[HSE06] wurtzite GaN, indium–vacancy defect pair (In_{Ga}–v_{N}), charge 0, spin 1/2, about Cs symmetry, nucleus: Ga with 3 N at 1.93 to 1.97 Å, 3.32 Å from the atom with the most spin, mean of 2 alike (remark: the isotropic part lacks core polarization): ⁶⁹Ga principal hyperfine coupling constant (smallest in magnitude) = 543 MHz, intermediate-magnitude principal value of the ⁶⁹Ga hyperfine tensor = 543 MHz, ⁶⁹Ga principal hyperfine coupling constant (largest in magnitude) = 622 MHz
[HSE06] zinc-blende GaP (space group F-43m), N on P's site next to a vacancy of P, charge 0, spin 1/2, about C1 symmetry, nucleus: Ga with 4 P at 2.36 to 2.37 Å, 3.93 Å from the atom with the most spin (remark: this charge is never the stable one; the isotropic part lacks core polarization): ⁶⁹Ga principal hyperfine coupling constant (smallest in magnitude) = 74.0 MHz, intermediate-magnitude principal value of the ⁶⁹Ga hyperfine tensor = 75.6 MHz, ⁶⁹Ga principal hyperfine coupling constant (largest in magnitude) = 88.2 MHz